First-principles data

According to DFT (r2SCAN), La8IrAu2C (lanthanum iridium gold carbide) (No. 2) has a plasma frequency of 1.84 eV, a rms Fermi velocity of 2.13 ×10⁵ m/s, a resistivity times mean free path of 33.2 ×10⁻¹⁶ Ω m², a lowest plasma frequency of 1.75 eV, a highest plasma frequency of 1.93 eV and a resistivity times mean free path along best axis of 30.9 ×10⁻¹⁶ Ω m².

At the DFT (r2SCAN) level, Sr5MnN5 (strontium manganese nitride) (No. 12) shows a volume of 21.1 Å³/atom.